First-principles data

Task: estimate the PW91 result for AlTaO4 in Cm (Cm-ordered, unlike-pair fraction 50%) (remark: doubtful: it includes the strain energy of another functional's geometry).
Answer: energy per atom referenced to the Cmc21 atomic arrangement -38.66 meV/atom